crystal; symmetry; case; method; remark; result
Li4In2GaSb; R-3m; -; WC; -; density of states within about 0.2 eV of the Fermi level 0.313 states/eV per atom
Rb2BiPb3; R-3m; constrained to the K2BiPb3 lattice; r2SCAN+rVV10; doubtful; density of states within about 0.2 eV of the Fermi level 0.482 states/eV per atom
TiTaSi4; F222; +1% isotropic strain within the (010) plane; DFT (r2SCAN); -; "density of states within about 0.2 eV of the Fermi level 0.251 states/eV per atom; energy relative to the unstrained cell 4.299 meV/atom; mean in-plane stress, positive in tension 4.859 GPa"
CaSi2; P-3m1; constrained to the BaSi2 lattice; DFT (PBEsol); -; density of states within about 0.2 eV of the Fermi level 0.212 states/eV per atom
TiRu3Al6; Amm2; +2% isotropic strain within the (010) plane; DFT (PBE); -; density of states within about 0.2 eV of the Fermi level 0.430 states/eV per atom
TaNbS2Se2; -; two-dimensional crystal, +1.6% equibiaxial in-plane strain; DFT (r2SCAN); -; density of states within about 0.2 eV of the Fermi level 0.502 states/eV per atom
CoCu; P-6m2; -; DFT (PBEsol); -; "density of states within about 0.2 eV of the Fermi level 1.060 states/eV per atom; mean Fermi velocity 3.089 10⁵ m/s; spin polarisation near the Fermi level -67.56 %; shear modulus (Hill average) 72.80 GPa; Young's modulus (Hill average) 193.8 GPa; elastic constant C11 320.7 GPa"
SnTiS2Se2; -; sheet; rSCAN; -; density of states within about 0.2 eV of the Fermi level 0.180 states/eV per atom
TiSi; Cmmm; -2.4% biaxial strain in the (100) plane; WC; -; density of states within about 0.2 eV of the Fermi level 0.552 states/eV per atom
ThMg2; Fd-3m; -; DFT (LDA); -; density of states within about 0.2 eV of the Fermi level 0.894 states/eV per atom
RhAl2; P4/mmm; -; DFT (PBEsol); -; "density of states within about 0.2 eV of the Fermi level 0.414 states/eV per atom; mean Fermi velocity 7.323 10⁵ m/s; shear modulus (Hill average) 68.77 GPa; Young's modulus (Hill average) 176.9 GPa; elastic constant C11 261.3 GPa; elastic constant C12 42.91 GPa"
RuNiSi2; P4/mmm; -; DFT (PBEsol); -; "density of states within about 0.2 eV of the Fermi level 0.340 states/eV per atom; mean Fermi velocity 4.782 10⁵ m/s; shear modulus (Hill average) 81.20 GPa; Young's modulus (Hill average) 218.8 GPa; elastic constant C11 352.5 GPa; elastic constant C12 176.5 GPa"